## CdInSbSe in R3m, rhombohedral
PBEsol results
energy of formation: -0.29 eV/atom

## BeHg4Se5 in I-4, tetragonal
r2SCAN results
volume: 26.4 Å³/atom

## α-B in R-3m
r2SCAN results
remark: without LO-TO splitting
top optical phonon: 1194 cm-1

## CaSnO3 in Cmcm, orthorhombic, +1% uniaxial strain along [100]
r2SCAN results
static permittivity: 12.7
experimental value: unstrained CaSnO3 (perovskite, Pnma): static permittivity = 14 (ceramic, 293 K, at 1 MHz)

## Cd3Hg2SSe4 in R3m, rhombohedral
r2SCAN results
volume: 28.4 Å³/atom

## ScAuAg in I4mm, tetragonal
r2SCAN results
resistivity from phonons at 300 K (in the basal plane): 9.580 μΩ cm
resistivity from phonons at 300 K (along c): 11.03 μΩ cm
electron-phonon coupling constant λ: 0.161
electrons' mean free path at 300 K: 17.30 nm

## Al3GaO6 in Cm
PBEsol results
transverse speed of sound in a polycrystal: 4.719 km/s
elastic Debye temperature: 733.0 K

## AgHg2BSe4 in Pmn21, orthorhombic
PET-MAD-S 1.6 (machine-learned potential) results
volume: 24.1 Å³/atom

## MgYCuP2 in P3m1, trigonal
HSE06 results
mean electron mass: 0.44 m_e

## In4Sb3Se in I-42m, tetragonal
PBEsol results
energy of formation: -0.10 eV/atom

## A15 V3Sn, -0.5% biaxial strain in the (001) plane
PBEsol results
lowest optical phonon at the zone centre (negative if imaginary): 90.70 cm⁻¹

## FrK3Cl4 in Cmmm, orthorhombic
PBEsol results
elastic Debye temperature: 173.2 K